DFT results

formula	space group	system	method	remark	substitution energy [eV]
Ca2Nb2O7	Fd-3m	Cr substituting for Nb, 1 in 8	r2SCAN+rVV10	-	4.48
hexagonal Ti5Sn3	P63/mcm	tantalum incorporated on the titanium sublattice (TaTi) (15-fold site), sublattice concentration 1/20	GGA-PBEsol	-	0.84
tetragonal Zn2AlTe4	P-42m	manganese incorporated on the zinc sublattice (MnZn), sublattice concentration 1/8	optB86b-vdW	doubtful: it includes the strain energy of another functional's geometry	0.61
MgFeRhPt	F-43m	Ni substituting for Rh, 1 in 8	PET-OMat-S (machine-learned potential)	-	0.60